DFT results

| compound | space group | system | method | remark | cell spin magnetic moment [μ_B] | largest single-site spin moment (m_max) [μ_B] |
|---|---|---|---|---|---|---|
| HgGa2S2Se2 | C2 | neutral vacancy on the gallium sublattice (VGa) (site 2 of 2), 35-site supercell | r²SCAN+D3(BJ) | - | 1 | 0.325 |
| YSc2In3N6 | P4/mmm | neutral vacancy on the indium sublattice (VIn) (site 1 of 2), 48-site supercell | BEEF-vdW | doubtful: the moment doesn't fit the electron count, so bands are partly filled on this k-mesh | 0.786 | 0.079 |
| In2Si2O7 | C2/m | Ru substituting for In, 1 in 6 | r²SCAN+rVV10 | - | 1 | 0.715 |
| Ba2CN2Br2 | C2/m | sulfur incorporated on the bromine sublattice (SBr), 1 in every 8 substituted | r²SCAN+D3(BJ)-ATM | - | 1 | 0.773 |
| Sn3Br2I4 | P-3m1 | neutral interstitial lithium (Li_i), 36-site supercell | PBEsol | doubtful: the moment doesn't fit the electron count, so bands are partly filled on this k-mesh | 0.521 | 0.142 |
| pyrite-type SiN2 | - | silver incorporated on the silicon sublattice (AgSi), 1 in every 16 substituted | r²SCAN+D4 | - | 1 | 0.334 |
| Sr3CaHf4O12 | Pm | lutetium incorporated on the hafnium sublattice (LuHf) (site 2 of 2), 1 in every 8 substituted | optB86b-vdW | doubtful: the moment doesn't fit the electron count, so bands are partly filled on this k-mesh | 0.884 | 0.097 |
| vesignieite BaH2Cu3V2O10 | C2/m | neutral vacancy on the copper sublattice (v_Cu) (2-fold site), 36-site supercell | r²SCAN+D3(BJ)-ATM | not the ground state | 7 | 0.885 |